Calculations on the (Ge_Al–Zn_Al) defect complex in wurtzite aluminum nitride in P6₃mc (most favourable atomic arrangement for each defect charge) with DD-r2SCAN (remark: not checked against measurements) yield a defect relaxation volume in charge state +1 at E_F = E_VBM of 4.6 Å3, a relaxation volume for q = +1, E_F at the CBM of 11.6 Å3, a ∂E^f/∂ε_biax, (001) plane, tensile ε > 0, q = +1, E_F = VBM of -27 meV/%, a minimum ∂E_form/∂ε over orientations, uniaxial tension along [100] with lateral relaxation, charge state +1, Fermi level at E_v of -12 meV/% and an upper limit over orientations of the formation energy vs. tensile strain slope, uniaxial stress along [100], charge +1, Fermi energy at the valence band edge of -8 meV/%.
With r2SCAN+rVV10//rev-vdW-DF2, we obtain for RuCl₄ adsorbed on C₂H₅-precovered Ru(0001) with 4.9 C₂H₅ per nm² (simulation cell of 1.02 nm² in the surface plane) (remark: the same calculation in rev-vdW-DF2 missed its lab check on clean surfaces; the layer rearranges into a higher form than its reference, and a lower one may exist; the layer has a lower arrangement that the search missed; the search may have missed a lower arrangement of the layer; may be bound too weakly, as this method favours another spin) an adsorption energy E_ads (negative = bound) of -4.77 eV.